DFT results

corundum (Al2O3), pair made of a Ge-on-Al substitution and a Zn-on-Al substitution, charge +1, spin 1/2, about C1 symmetry, nucleus: O with 3 Al at 1.86 to 1.96 Å and 1 Zn at 2.08 Å, with the most spin / PBEsol on HSE06 geometries / isotropic ¹⁷O HFCC: -16.1 MHz / ¹⁷O dipolar hyperfine coupling T (A∥ = a_iso + 2T): -27.3 MHz / nuclear quadrupole coupling constant of ¹⁷O: -2.56 MHz / N↑ − N↓ in the atom's Voronoi cell: 0.171 electrons
baddeleyite-type HfO2, pair made of a C-on-O substitution and a Mg-on-Hf substitution, charge 0, spin 1, on the O site with 3 Hf at a mean 2.08 Å, about C1 symmetry, nucleus: O with 1 C at 1.33 Å, 1 Mg at 2.15 Å and 2 Hf at 2.18 to 2.73 Å, 1.33 Å from the atom with the most spin / DFT-HSE06 (remark: the ground state is unsure) / isotropic ¹⁷O HFCC: -14.3 MHz / ¹⁷O dipolar hyperfine coupling T (A∥ = a_iso + 2T): 12.5 MHz / nuclear quadrupole coupling constant of ¹⁷O: -6.02 MHz / quadrupolar asymmetry parameter η_Q: 0.39 / N↑ − N↓ in the atom's Voronoi cell: 0.284 electrons / local s-channel spin population (PAW-sphere projection): 0.005 electrons
monoclinic ZrO2, Pd-on-Zr substitution, charge -3, spin 1/2, about C1 symmetry, nucleus: O with 3 Zr at 2.12 to 2.17 Å and 1 Pd at 2.26 Å, 2.26 Å from the atom with the most spin / DFT-HSE06 / isotropic ¹⁷O HFCC: -53.4 MHz / ¹⁷O dipolar hyperfine coupling T (A∥ = a_iso + 2T): -11.9 MHz / N↑ − N↓ in the atom's Voronoi cell: 0.070 electrons / local s-channel spin population (PAW-sphere projection): 0.006 electrons / p contribution to the site's PAW-sphere spin magnetisation: 0.056 electrons